Crystal  Symmetry  System  Method  Remark  Binding-energy shift of the Zr 3d photoemission peak from its position in the defect-free material [eV]
monoclinic ZrO2  P21/c  Cl on O's site next to interstitial O, charge +1, on the O site with 3 Zr at 2.05 to 2.16 Å, atom: Zr with 6 O at 2.03 to 2.32 Å and 1 Cl at 2.45 Å, 2.5 Å from the defect  PBEsol ΔSCF on r²SCAN geometries  such values missed their lab check, which had only other elements  0.21